With PBEsol, we obtain for PbCdSSe (R3m) (cell parameters taken from PbHgSSe) a mean distance to the nearest neighbour of 2.828 Å and a mean distance from the Cd site to its 6 nearest neighbours of 2.798 Å.